Calculated properties

ScAgZn2 (space group F-43m), (110) surface plane, 11.3 Å slab; MS-B86bl (remark: doubtful: it includes the strain energy of another functional's geometry); surface formation energy: 1.2 J/m2
Ca2Pd6Ga (space group C2/m); DFT (PBEsol); mean atomic volume: 18 A^3/atom
Cs3K2AuAs2 (space group R-3m), (11-20) surface plane, 8.9 Å slab; HISS; calculated direct gap Eg,dir: 0.633 eV
KCoCl3 (space group P63/mmc), (10-10) surface plane, 11.8 Å slab; SCAN+rVV10 (remark: doubtful: it includes the strain energy of another functional's geometry); surface formation energy: 0.1 J/m2